{"compound": "bixbyite La2O3", "system": "La-site Sr (site 1 of 2), 1 out of 16", "method": "DFT-r2SCAN", "substitution energy [eV]": 4.16}
{"compound": "In4Au3SnBi", "space_group": "P3m1", "system": "Ge substituting for In (site 4 of 4), 1 in 16", "method": "rev-vdW-DF2", "N(E) within ~0.4 eV of EF [states/eV per atom]": 0.362}
{"compound": "MgIrRhAl", "space_group": "F-43m", "method": "r2SCAN-L", "N(E) within ~0.4 eV of EF [states/eV per atom]": 0.305}
{"compound": "La5Sn2O12", "space_group": "C2/m", "system": "neutral O vacancy (site 1 of 4), 38-atom cell, from the pure elements", "method": "SevenNet-l3i5 (machine-learned potential)", "E_f [eV]": 1.13}
{"compound": "Sr2Ag2In (010)", "space_group": "C2/c", "system": "12.2 Å slab", "method": "DFT-r2SCAN", "remark": "doubtful: it includes the strain energy of another functional's geometry", "specific surface energy [J m⁻²]": 0.75}
{"compound": "PdPtGe", "space_group": "P63mc", "method": "DFT-r2SCAN", "lattice parameter a [Å]": 4.092, "length of lattice vector c [Å]": 6.611}
{"compound": "Ga2Te5 (101)", "space_group": "I4/m", "system": "5.1 Å slab", "method": "DFT-HSE06", "specific surface energy [J m⁻²]": 0.10}
{"compound": "LaPdCuSn2", "space_group": "P4/nmm", "method": "DFT-PBEsol", "enthalpy of formation [eV per atom]": -0.68}
{"compound": "Ca4Te3Se", "space_group": "Pm-3m", "method": "evGW@r2SCAN", "calculated largest energy gap near the Fermi level [eV]": 3.247, "calculated occupied-unoccupied gap [eV]": 3.247}
{"compound": "Fe2PdPtTe8", "space_group": "C2/m", "method": "SevenNet-0 (machine-learned potential)", "transverse elastic wave velocity in the polycrystal [km/s]": 1.121, "Debye temperature (elastic) [K]": 130.0}
{"compound": "FeAl6Ge2", "space_group": "P-62m", "method": "HSE12", "calculated bandgap energy [eV]": 0.00}
{"compound": "LuCoH3", "space_group": "Cmcm", "method": "WC", "calculated bandgap energy [eV]": 0.00}
{"compound": "AuAg (001)", "space_group": "Imma", "system": "14.2 Å slab", "method": "DFT-PBEsol", "remark": "doubtful", "vacuum work function [eV]": 4.81}
{"compound": "ZrTiMo2Ge2", "space_group": "Pmn21", "method": "DFT-r2SCAN", "enthalpy of formation [eV per atom]": -0.57}
{"compound": "Ge5Si2C", "space_group": "Pm", "system": "Sb substituting for Ge (site 3 of 5), 1 in 20", "method": "PET-MAD-S 1.6 (machine-learned potential)", "substitution energy [eV]": 0.48}
{"compound": "Sr2MnO3Cl (100)", "space_group": "P4/nmm", "system": "9.6 Å slab", "method": "DFT-PBEsol", "net magnetic moment μ [μB per atom]": 0.57}